First-principles data

In4AlP3As2 (I-4m2, no. 119)
functional: r2SCAN
elastic tensor component C13: 52.16 GPa
elastic tensor component C33: 97.50 GPa
elastic tensor component C44: 46.56 GPa
ν_VRH: 0.278
Vickers hardness (empirical model): 5.333 GPa
longitudinal wave velocity of the polycrystalline aggregate: 4.929 km s⁻¹

TiNBr (R-3m), on the lattice of ZrNBr
functional: MACE-MPA-0+D3(BJ) (machine-learned potential)
remark: doubtful: the result may have an error that comes from the set-up or the analysis
elastic tensor component C13: 4.27 GPa

HfPdAu (I4mm, no. 107)
functional: PBEsol
elastic tensor component C13: 129.4 GPa
elastic tensor component C33: 326.5 GPa
elastic tensor component C44: 75.98 GPa
ν_VRH: 0.338

Nb2Sn (I4/mmm, no. 139)
functional: r2SCAN
elastic tensor component C13: 109.3 GPa
elastic tensor component C33: 289.0 GPa
elastic tensor component C44: 89.39 GPa
ν_VRH: 0.279
longitudinal wave velocity of the polycrystalline aggregate: 5.577 km s⁻¹
polycrystalline shear wave velocity: 3.087 km s⁻¹

Y2MnZn4Ga3 (P-4m2)
functional: PBEsol
elastic tensor component C13: 69.82 GPa
elastic tensor component C33: 137.2 GPa
elastic tensor component C44: 55.55 GPa
largest on-site spin moment: 3.445 Bohr magnetons
ν_VRH: 0.284
longitudinal wave velocity of the polycrystalline aggregate: 4.670 km s⁻¹

PbB2Te4 (I422, no. 97)
functional: r2SCAN
elastic tensor component C13: 16.23 GPa
elastic tensor component C33: 113.9 GPa
elastic tensor component C44: 17.28 GPa
ν_VRH: 0.272
longitudinal wave velocity of the polycrystalline aggregate: 3.111 km s⁻¹
polycrystalline shear wave velocity: 1.742 km s⁻¹

FePt5 (P4/mmm, no. 123)
functional: PBEsol
elastic tensor component C13: 211.1 GPa
elastic tensor component C33: 350.1 GPa
elastic tensor component C44: 84.17 GPa
largest on-site spin moment: 2.882 Bohr magnetons
ν_VRH: 0.361
longitudinal wave velocity of the polycrystalline aggregate: 4.362 km s⁻¹

Hf6VCrMn8 (I4/mmm, no. 139)
functional: PBEsol
remark: doubtful
elastic tensor component C13: 104.0 GPa
elastic tensor component C33: 329.3 GPa
elastic tensor component C44: 47.45 GPa
largest on-site spin moment: 0.965 Bohr magnetons
ν_VRH: 0.324
longitudinal wave velocity of the polycrystalline aggregate: 4.708 km s⁻¹

RuNiAl2 (P4/mmm, no. 123)
functional: PBEsol
elastic tensor component C13: 126.1 GPa
elastic tensor component C33: 338.5 GPa
elastic tensor component C44: 116.2 GPa
ν_VRH: 0.262
longitudinal wave velocity of the polycrystalline aggregate: 6.900 km s⁻¹
polycrystalline shear wave velocity: 3.920 km s⁻¹

Ti2CrIr2NiAl2 (P-4m2)
functional: r2SCAN
remark: doubtful
elastic tensor component C13: 172.4 GPa
elastic tensor component C33: 244.9 GPa
elastic tensor component C44: 135.9 GPa
largest on-site spin moment: 2.280 Bohr magnetons
orbital part of the moment on the most strongly magnetic element: 0.037 Bohr magnetons
ν_VRH: 0.317

ZrPt2Ni (I4/mmm, no. 139)
functional: HSE06
elastic tensor component C13: 176.4 GPa
elastic tensor component C33: 331.6 GPa
elastic tensor component C44: 110.8 GPa
ν_VRH: 0.313
longitudinal wave velocity of the polycrystalline aggregate: 4.861 km s⁻¹
polycrystalline shear wave velocity: 2.537 km s⁻¹

Ni7Ag2 (P-62m)
functional: PBEsol
elastic tensor component C13: 105.0 GPa
elastic tensor component C33: 320.3 GPa
elastic tensor component C44: 17.17 GPa
largest on-site spin moment: 0.771 Bohr magnetons
ν_VRH: 0.445